Computed values

With r²SCAN+rVV10 shifted to the HSE06 gap, we obtain for AgCu(NH3)4(SCN)3 (C2/m) an energy at which direct absorption first reaches 1 per micrometre of 3.62 eV, a calculated absorption threshold measured from the band-gap energy of 0.05 eV, an energy at which direct absorption first reaches 10 per micrometre of 5.86 eV, an α_dir(589 nm) of 0.00 per μm and a theoretical maximum power conversion efficiency of a 0.5 μm thick solar cell from direct absorption of 0.4 %.
With r²SCAN+U shifted to the HSE06 gap, we obtain for NiScF6 (R-3) an energy at which direct absorption first reaches 1 per micrometre of 3.68 eV, a calculated absorption threshold measured from the band-gap energy of 0.11 eV, an energy at which direct absorption first reaches 10 per micrometre of 3.83 eV, an α_dir(589 nm) of 0.00 per μm and a theoretical maximum power conversion efficiency of a 0.5 μm thick solar cell from direct absorption of 0.6 %.
With r²SCAN+U shifted to the HSE06 gap, we obtain for marsturite (NaCaMn3Si5O14(OH)) an energy at which direct absorption first reaches 1 per micrometre of 5.75 eV, a calculated absorption threshold measured from the band-gap energy of 1.16 eV, an energy at which direct absorption first reaches 10 per micrometre of 7.21 eV, an α_dir(589 nm) of 0.00 per μm and a theoretical maximum power conversion efficiency of a 0.5 μm thick solar cell from direct absorption of 0.0 %.
With r²SCAN shifted to the HSE06 gap, we obtain for Na5NdW4O16 (I41/a) (remark: 4f levels left out) an energy at which direct absorption first reaches 1 per micrometre of 6.40 eV, a calculated absorption threshold measured from the band-gap energy of 0.09 eV, an energy at which direct absorption first reaches 10 per micrometre of 6.47 eV, an α_dir(589 nm) of 0.00 per μm and a theoretical maximum power conversion efficiency of a 0.5 μm thick solar cell from direct absorption of 0.0 %.
With r²SCAN+rVV10 shifted to the HSE06 gap, we obtain for K2Hg2PtCl8 (C2/m) an energy at which direct absorption first reaches 1 per micrometre of 3.50 eV, a calculated absorption threshold measured from the band-gap energy of 0.28 eV, an energy at which direct absorption first reaches 10 per micrometre of 5.32 eV, an α_dir(589 nm) of 0.00 per μm and a theoretical maximum power conversion efficiency of a 0.5 μm thick solar cell from direct absorption of 1.2 %.
Calculations on Tl2TiGe3O9 (P6_3/m) with r²SCAN shifted to the HSE06 gap yield an energy at which direct absorption first reaches 1 per micrometre of 4.18 eV, a calculated absorption threshold measured from the band-gap energy of 0.17 eV, an energy at which direct absorption first reaches 10 per micrometre of 4.56 eV, an α_dir(589 nm) of 0.00 per μm and a theoretical maximum power conversion efficiency of a 0.5 μm thick solar cell from direct absorption of 0.0 %.
Calculations on BiNiF5 (C2/c) with r²SCAN+U shifted to the HSE06 gap yield an energy at which direct absorption first reaches 1 per micrometre of 5.52 eV, a calculated absorption threshold measured from the band-gap energy of 0.04 eV, an energy at which direct absorption first reaches 10 per micrometre of 5.93 eV, an α_dir(589 nm) of 0.00 per μm and a theoretical maximum power conversion efficiency of a 0.5 μm thick solar cell from direct absorption of 0.0 %.
Calculations on SrAg2ZrF8 (Pmmm) with r²SCAN shifted to the HSE06 gap yield an energy at which direct absorption first reaches 1 per micrometre of 5.15 eV, a calculated absorption threshold measured from the band-gap energy of 0.66 eV, an energy at which direct absorption first reaches 10 per micrometre of 5.60 eV, an α_dir(589 nm) of 0.00 per μm and a theoretical maximum power conversion efficiency of a 0.5 μm thick solar cell from direct absorption of 0.0 %.
With r²SCAN+rVV10 shifted to the HSE06 gap, we obtain for C5H3NOS (P2_1/c) an energy at which direct absorption first reaches 1 per micrometre of 3.62 eV, a calculated absorption threshold measured from the band-gap energy of 0.06 eV, an energy at which direct absorption first reaches 10 per micrometre of 3.87 eV, an α_dir(589 nm) of 0.00 per μm and a theoretical maximum power conversion efficiency of a 0.5 μm thick solar cell from direct absorption of 0.8 %.
With r²SCAN+rVV10 shifted to the HSE06 gap, we obtain for CsMgScI6 (P312) an energy at which direct absorption first reaches 1 per micrometre of 3.53 eV, a calculated absorption threshold measured from the band-gap energy of 0.01 eV, an energy at which direct absorption first reaches 10 per micrometre of 3.67 eV, an α_dir(589 nm) of 0.00 per μm and a theoretical maximum power conversion efficiency of a 0.5 μm thick solar cell from direct absorption of 1.1 %.
With r²SCAN+rVV10 shifted to the HSE06 gap, we obtain for C9H9NNaO7PS (P-1) an energy at which direct absorption first reaches 1 per micrometre of 2.78 eV, a calculated absorption threshold measured from the band-gap energy of 0.01 eV, an energy at which direct absorption first reaches 10 per micrometre of 3.32 eV, an α_dir(589 nm) of 0.00 per μm and a theoretical maximum power conversion efficiency of a 0.5 μm thick solar cell from direct absorption of 7.4 %.
With r²SCAN+rVV10 shifted to the HSE06 gap, we obtain for C32H26F10N2O4 (P-1) an energy at which direct absorption first reaches 1 per micrometre of 4.07 eV, a calculated absorption threshold measured from the band-gap energy of 0.01 eV, an energy at which direct absorption first reaches 10 per micrometre of 5.54 eV, an α_dir(589 nm) of 0.00 per μm and a theoretical maximum power conversion efficiency of a 0.5 μm thick solar cell from direct absorption of 0.0 %.
With r²SCAN+U shifted to the HSE06 gap, we obtain for Ti3GeO7 (P21/m) an energy at which direct absorption first reaches 1 per micrometre of 3.30 eV, a calculated absorption threshold measured from the band-gap energy of 0.35 eV, an energy at which direct absorption first reaches 10 per micrometre of 4.09 eV, an α_dir(589 nm) of 0.00 per μm and a theoretical maximum power conversion efficiency of a 0.5 μm thick solar cell from direct absorption of 1.9 %.
With r²SCAN+rVV10 shifted to the HSE06 gap, we obtain for Na2Pb3Cl8 (C2/m) an energy at which direct absorption first reaches 1 per micrometre of 4.49 eV, a calculated absorption threshold measured from the band-gap energy of 0.11 eV, an energy at which direct absorption first reaches 10 per micrometre of 4.92 eV, an α_dir(589 nm) of 0.00 per μm and a theoretical maximum power conversion efficiency of a 0.5 μm thick solar cell from direct absorption of 0.0 %.
With r²SCAN+rVV10 shifted to the HSE06 gap, we obtain for CsAgH2Cl4 (I222) an energy at which direct absorption first reaches 1 per micrometre of 5.48 eV, a calculated absorption threshold measured from the band-gap energy of 0.60 eV, an energy at which direct absorption first reaches 10 per micrometre of 6.23 eV, an α_dir(589 nm) of 0.00 per μm and a theoretical maximum power conversion efficiency of a 0.5 μm thick solar cell from direct absorption of 0.0 %.
Calculations on C12H12Cl4N2O4 (C2/c) with r²SCAN+rVV10 shifted to the HSE06 gap yield an energy at which direct absorption first reaches 1 per micrometre of 5.04 eV, a calculated absorption threshold measured from the band-gap energy of 0.03 eV, an energy at which direct absorption first reaches 10 per micrometre of 5.06 eV, an α_dir(589 nm) of 0.00 per μm and a theoretical maximum power conversion efficiency of a 0.5 μm thick solar cell from direct absorption of 0.0 %.
Calculations on C2H10CrN2O4 (P212121) with r²SCAN+U+rVV10 shifted to the HSE06 gap yield an energy at which direct absorption first reaches 1 per micrometre of 4.77 eV, a calculated absorption threshold measured from the band-gap energy of 0.01 eV, an energy at which direct absorption first reaches 10 per micrometre of 4.78 eV, an α_dir(589 nm) of 0.00 per μm and a theoretical maximum power conversion efficiency of a 0.5 μm thick solar cell from direct absorption of 0.0 %.
With r²SCAN+rVV10 shifted to the HSE06 gap, we obtain for C13H13N (P2_1) an energy at which direct absorption first reaches 1 per micrometre of 4.11 eV, a calculated absorption threshold measured from the band-gap energy of 0.06 eV, an energy at which direct absorption first reaches 10 per micrometre of 4.11 eV, an α_dir(589 nm) of 0.00 per μm and a theoretical maximum power conversion efficiency of a 0.5 μm thick solar cell from direct absorption of 0.0 %.
Calculations on C14H14ClN (P-1) with r²SCAN+rVV10 shifted to the HSE06 gap yield an energy at which direct absorption first reaches 1 per micrometre of 3.93 eV, a calculated absorption threshold measured from the band-gap energy of 0.12 eV, an energy at which direct absorption first reaches 10 per micrometre of 3.95 eV, an α_dir(589 nm) of 0.00 per μm and a theoretical maximum power conversion efficiency of a 0.5 μm thick solar cell from direct absorption of 0.1 %.
Calculations on (NH4)2ReF6 (P-3m1) with r²SCAN+rVV10 shifted to the HSE06 gap yield an energy at which direct absorption first reaches 1 per micrometre of 4.21 eV, a calculated absorption threshold measured from the band-gap energy of 0.07 eV, an energy at which direct absorption first reaches 10 per micrometre of 8.21 eV, an α_dir(589 nm) of 0.00 per μm and a theoretical maximum power conversion efficiency of a 0.5 μm thick solar cell from direct absorption of 0.0 %.
With r²SCAN shifted to the HSE06 gap, we obtain for Cs3GdV2O8 (P-3m1) an energy at which direct absorption first reaches 1 per micrometre of 5.04 eV, a calculated absorption threshold measured from the band-gap energy of 0.15 eV, an energy at which direct absorption first reaches 10 per micrometre of 5.26 eV, an α_dir(589 nm) of 0.00 per μm and a theoretical maximum power conversion efficiency of a 0.5 μm thick solar cell from direct absorption of 0.0 %.
With r²SCAN shifted to the HSE06 gap, we obtain for AgMgInF6 (P4_2nm) an energy at which direct absorption first reaches 1 per micrometre of 4.34 eV, a calculated absorption threshold measured from the band-gap energy of 0.74 eV, an energy at which direct absorption first reaches 10 per micrometre of 7.49 eV, an α_dir(589 nm) of 0.00 per μm and a theoretical maximum power conversion efficiency of a 0.5 μm thick solar cell from direct absorption of 0.0 %.
Calculations on BaZn(TeO3)Cl2 (Pnma) with r²SCAN shifted to the HSE06 gap yield an energy at which direct absorption first reaches 1 per micrometre of 5.29 eV, a calculated absorption threshold measured from the band-gap energy of 0.12 eV, an energy at which direct absorption first reaches 10 per micrometre of 5.47 eV, an α_dir(589 nm) of 0.00 per μm and a theoretical maximum power conversion efficiency of a 0.5 μm thick solar cell from direct absorption of 0.0 %.
With r²SCAN+rVV10 shifted to the HSE06 gap, we obtain for Gd3BiO4I4 (Amm2) an energy at which direct absorption first reaches 1 per micrometre of 4.04 eV, a calculated absorption threshold measured from the band-gap energy of 0.13 eV, an energy at which direct absorption first reaches 10 per micrometre of 4.25 eV, an α_dir(589 nm) of 0.00 per μm and a theoretical maximum power conversion efficiency of a 0.5 μm thick solar cell from direct absorption of 0.0 %.